## SrSi$_2$(11-20) surface (space group R-3m, #166), 7.8 Å thick
DFT-PBE results
near-Fermi-level density of states (DOS, window half-width ≈ 0.2 eV): 0.463 states/eV per atom

## ZrCu$_2$P$_2$ (space group P-3m1, #164)
DFT-PBEsol results
near-Fermi-level density of states (DOS, window half-width ≈ 0.2 eV): 0.144 states/eV per atom

## Ag (space group Fm-3m), (111) surface, 7.0 Å film
DFT-PBEsol results
near-Fermi-level density of states (DOS, window half-width ≈ 0.2 eV): 0.301 states/eV per atom

## TiLaSi$_2$(100) surface (space group Pmn2$_1$, #31), 5.6 Å thick
DFT-PBEsol results
near-Fermi-level density of states (DOS, window half-width ≈ 0.2 eV): 0.975 states/eV per atom

## MoWTa(100) surface (space group Fmm2, #42), 7.9 Å thick
DFT-PBEsol results
near-Fermi-level density of states (DOS, window half-width ≈ 0.2 eV): 0.982 states/eV per atom

## CoLaSi(100) surface (space group P4/nmm, #129), 10.1 Å thick
vdW-DF-C09 results
near-Fermi-level density of states (DOS, window half-width ≈ 0.2 eV): 0.567 states/eV per atom
maximum site-projected spin moment: 0.001 Bohr magnetons

## CoIrGeSi(100) surface (space group P2$_1$, #4), 9.3 Å thick
DFT (r2SCAN) results
near-Fermi-level density of states (DOS, window half-width ≈ 0.2 eV): 0.748 states/eV per atom

## CrFeTe2 (space group P-3m1), (10-10) surface, 13.9 Å film
DFT-PBEsol results
remark: doubtful
near-Fermi-level density of states (DOS, window half-width ≈ 0.2 eV): 0.593 states/eV per atom
spin polarization near the Fermi level: 39.47 %

## ordered ZrS$_{0.5}$SeTe$_{0.5}$ (space group Pm, #6)
SCAN results
remark: doubtful
near-Fermi-level density of states (DOS, window half-width ≈ 0.2 eV): 0.080 states/eV per atom

## MnP-type NiSi(001) surface, 14.0 Å thick
DFT (r2SCAN) results
near-Fermi-level density of states (DOS, window half-width ≈ 0.2 eV): 0.378 states/eV per atom

## TiNb$_4$N$_5$(110) surface (space group I4/mmm, #139), 6.6 Å thick
DFT (r2SCAN) results
near-Fermi-level density of states (DOS, window half-width ≈ 0.2 eV): 0.572 states/eV per atom

## CoYC$_2$(010) surface (space group Amm2, #38), 6.8 Å thick
DFT (r2SCAN) results
remark: doubtful
near-Fermi-level density of states (DOS, window half-width ≈ 0.2 eV): 0.336 states/eV per atom